First-principles data

| Crystal | Space group | System | Theory | Remark | net spin magnetisation per cell [Bohr magnetons] | Largest local spin magnetic moment μ_spin [Bohr magnetons] |
|---|---|---|---|---|---|---|
| tetragonal yttrium scandium indium nitride YSc2InN4 | #139 | neutral Va_{Y} defect, 32-atom simulation cell | PBEsol | doubtful: the moment doesn't fit the electron count, so bands are partly filled on this k-mesh | 1.532 | 0.210 |